Computed values

The (100) surface of LaAlO3 [I4/mcm] (5.4 Å film) was studied in MACE-MPA-0 (machine-learned potential), where its surface energy equals 1.01 J/m2.

The (001) face of fcc Ni (12.1 Å slab) was studied in DFT-PBEsol, where its surface energy equals 2.68 J/m2. Experiment gives Ni (Fm-3m) a mean surface energy of 2.28 J/m² (crystal-vapor).

The (010) face of orthorhombic GeSc<sub>2</sub>Se<sub>2</sub>Te<sub>2</sub> [Imm2, orthorhombic] (8.6 Å slab) was studied in DFT-PBEsol, where its surface energy equals 0.36 J/m2.

Within EAM (force field), the (001) face of orthorhombic TaW<sub>2</sub> [Fmmm, orthorhombic] (13.6 Å slab) is found to have a surface energy of 2.52 J/m2.

The (11-20) face of rhombohedral Ga<sub>4</sub>AlN<sub>3</sub>P<sub>2</sub> [R3m, rhombohedral] (3.4 Å slab) was studied in DFT (LDA) (remark: doubtful: it includes the strain energy of another functional's geometry), where its surface energy equals 0.64 J/m2.

The (010) face of orthorhombic TiRe [Cmmm, orthorhombic] (18.2 Å slab) was studied in DFT-PBE, where its surface energy equals 2.55 J/m2.

Within DFT (r2SCAN), the (010) face of orthorhombic Ag<sub>2</sub>CuAl<sub>2</sub> [Immm, orthorhombic] (7.8 Å slab) (remark: doubtful: it includes the strain energy of another functional's geometry) is found to have a surface energy of 1.21 J/m2.

The (110) surface of L10 CoPt [P4/mmm] (11.3 Å film) was studied in DFT-PBE (remark: doubtful: it includes the strain energy of another functional's geometry), where its surface energy equals 2.15 J/m2.

The (010) face of monoclinic In<sub>4</sub>AlAs<sub>5</sub> [Cm, monoclinic] (4.3 Å slab) was studied in DFT (r2SCAN) (remark: doubtful: it includes the strain energy of another functional's geometry), where its surface energy equals 0.50 J/m2.

Within DFT (r2SCAN), the (11-20) face of AlB2-type ThAl<sub>2</sub> (4.4 Å slab) is found to have a surface energy of 1.54 J/m2.

Within PBE+D3, the (11-20) face of rhombohedral ZnGeN<sub>2</sub> [R3m, rhombohedral] (6.4 Å slab) (remark: doubtful: it includes the strain energy of another functional's geometry) is found to have a surface energy of 1.61 J/m2.

The (010) face of monoclinic In<sub>2</sub>AlGaP<sub>4</sub> [Cm, monoclinic] (4.0 Å slab) was studied in SevenNet-l3i5 (machine-learned potential), where its surface energy equals 0.56 J/m2.

The (111) face of antifluorite Mg<sub>2</sub>Sn [Fm-3m, cubic] (11.8 Å slab) was studied in SevenNet-0 (machine-learned potential), where its surface energy equals 0.49 J/m2.

The (010) surface of SnSiO4 [Cmmm] (13.0 Å film) was studied in PBEsol+D3(BJ) (remark: doubtful: it includes the strain energy of another functional's geometry), where its surface energy equals 1.61 J/m2.

Within rVV10, the (100) face of orthorhombic VCo<sub>2</sub>NiSi<sub>2</sub> [Pmn2<sub>1</sub>, orthorhombic] (5.4 Å slab) (remark: doubtful: it includes the strain energy of another functional's geometry) is found to have a surface energy of 2.42 J/m2.

The (001) surface of W2MoSi4Ge2 [C2] (20.1 Å film) was studied in PET-OMat-S (machine-learned potential), where its surface energy equals 1.21 J/m2.

The (11-20) surface of Ga5P2As3 [R3m] (3.9 Å film) was studied in DFT-PBE (remark: doubtful: it includes the strain energy of another functional's geometry), where its surface energy equals 0.47 J/m2.

The (010) face of orthorhombic Ta<sub>2</sub>NbCN<sub>2</sub> [Amm2, orthorhombic] (9.2 Å slab) was studied in DFT (r2SCAN) (remark: doubtful: it includes the strain energy of another functional's geometry), where its surface energy equals 3.33 J/m2.

Within PET-MAD-S 1.6 (machine-learned potential), the (010) face of monoclinic Ga<sub>2</sub>AlNP<sub>2</sub> [Cm, monoclinic] (7.3 Å slab) is found to have a surface energy of 0.85 J/m2.

The (100) surface of Ti2CO2 [I-4m2] (8.2 Å film) was studied in MACE-MPA-0 (machine-learned potential), where its surface energy equals 1.16 J/m2.

Within SevenNet-l3i5 (machine-learned potential), the (100) face of tetragonal SrAuSi<sub>3</sub> [I4mm, tetragonal] (6.7 Å slab) is found to have a surface energy of 0.51 J/m2.

Within DFT-PBE, the (001) face of cuprostibite (Cu<sub>2</sub>Sb) (12.3 Å slab) is found to have a surface energy of 0.46 J/m2.

The (111) surface of L12 TaCo3 [Pm-3m] (6.2 Å film) was studied in DFT-PBE (remark: doubtful: it includes the strain energy of another functional's geometry), where its surface energy equals 2.80 J/m2.

The (100) face of tetragonal ZrSiSe [P4/nmm, tetragonal] (5.4 Å slab) was studied in DFT-PBE (remark: doubtful: it includes the strain energy of another functional's geometry), where its surface energy equals 1.62 J/m2.

The (010) face of monoclinic ZrTiS<sub>4</sub> [P2<sub>1</sub>/m, monoclinic] (5.5 Å slab) was studied in DFT-PBE (remark: doubtful: it includes the strain energy of another functional's geometry), where its surface energy equals 0.66 J/m2.

Within DFT (LDA), the (11-20) surface of B2NP [R3m] (8.7 Å film) (remark: doubtful: it includes the strain energy of another functional's geometry) is found to have a surface energy of 0.79 J/m2.

The (010) face of orthorhombic FeNiB<sub>2</sub> [Pmn2<sub>1</sub>, orthorhombic] (15.3 Å slab) was studied in revPBE (remark: doubtful: it includes the strain energy of another functional's geometry), where its surface energy equals 2.42 J/m2.

Within DFT-PBEsol, the (110) face of rock-salt YN [Fm-3m, cubic] (3.5 Å slab) (remark: doubtful: it includes the strain energy of another functional's geometry) is found to have a surface energy of 1.73 J/m2.

The (11-20) face of rhombohedral In<sub>2</sub>GaAl<sub>2</sub>As<sub>5</sub> [R3m, rhombohedral] (4.1 Å slab) was studied in DFT-PBEsol, where its surface energy equals 0.53 J/m2.

The (0001) face of beta-Sn<sub>3</sub>N<sub>4</sub> (8.7 Å slab) was studied in DFT-PBE, where its surface energy equals 1.52 J/m2.

The (111) face of L12 NbRu<sub>3</sub> (9.0 Å slab) was studied in MACE-MPA-0 (machine-learned potential), where its surface energy equals 2.19 J/m2.

The (001) surface of CuAl4 [Immm] (7.0 Å film) was studied in RPBE+D3 (remark: doubtful: it includes the strain energy of another functional's geometry), where its surface energy equals 1.18 J/m2.